formula  symmetry  method  total magnetic moment per atom [Bohr magnetons per atom]
orthorhombic strontium tetraborate (SrB$_{4}$O$_{7}$)  Pmn2$_{1}$  DFT-HSE06  0.00